DFT results

La2Ni2In (space group Pbam) (r2SCAN structure, axes c < a < b) was studied in r²SCAN + SOC + Boltzmann transport with a constant relaxation time (remark: the same calculation in r2SCAN missed its lab check on Hall coefficients for a constant mean free path; so anisotropic that a polycrystal's value can lie far from the mean), where its ordinary Hall coefficient R0 at 295 K in a weak field parallel to a (negative for electron-like carriers) equals 0.630 ×10⁻¹⁰ m³/C, its initial slope dρ_H/dB of the ordinary Hall resistivity for B ∥ b at 295 K (negative if electron-like) equals -2.01 ×10⁻¹⁰ m³/C, its ordinary Hall coefficient R0 in the low-field limit (T = 295 K, H ∥ c, negative for electrons) equals -12.7 ×10⁻¹⁰ m³/C and its ordinary RH at 295 K (low-field limit, directional average, negative if electron-like) equals -4.68 ×10⁻¹⁰ m³/C. Within r²SCAN + Boltzmann transport with a constant mean free path, Na2Tl (space group C222_1) (r2SCAN structure, axes a < c < b) (remark: this method missed its lab check; its Fermi surface is small, so slight doping could change this greatly) is found to have an ordinary Hall coefficient R0 at 295 K in a weak field parallel to a (negative for electron-like carriers) of -8.22 ×10⁻¹⁰ m³/C, an initial slope dρ_H/dB of the ordinary Hall resistivity for B ∥ b at 295 K (negative if electron-like) of -102 ×10⁻¹⁰ m³/C, an ordinary Hall coefficient R0 in the low-field limit (T = 295 K, H ∥ c, negative for electrons) of -126 ×10⁻¹⁰ m³/C and an ordinary RH at 295 K (low-field limit, directional average, negative if electron-like) of -78.9 ×10⁻¹⁰ m³/C. Hf5Sn3 (space group P6_3/mcm) (r2SCAN structure) was studied in r²SCAN + SOC + Boltzmann transport with a constant relaxation time (remark: the same calculation in r2SCAN missed its lab check on Hall coefficients for a constant mean free path), where its ordinary Hall coefficient R0 at 295 K in a weak field parallel to a (negative for electron-like carriers) equals -0.203 ×10⁻¹⁰ m³/C, its ordinary Hall coefficient R0 in the low-field limit (T = 295 K, H ∥ c, negative for electrons) equals 14.7 ×10⁻¹⁰ m³/C and its ordinary RH at 295 K (low-field limit, directional average, negative if electron-like) equals 4.78 ×10⁻¹⁰ m³/C. Within PBEsol + Boltzmann transport with a constant mean free path, Chevrel-phase YMo6S8 (r2SCAN structure) (remark: the same calculation in r2SCAN missed its lab check; so anisotropic that a polycrystal's value can lie far from the mean) is found to have an ordinary Hall coefficient R0 at 295 K in a weak field parallel to a (negative for electron-like carriers) of 10.1 ×10⁻¹⁰ m³/C, an ordinary Hall coefficient R0 in the low-field limit (T = 295 K, H ∥ c, negative for electrons) of 35.4 ×10⁻¹⁰ m³/C and an ordinary RH at 295 K (low-field limit, directional average, negative if electron-like) of 18.5 ×10⁻¹⁰ m³/C.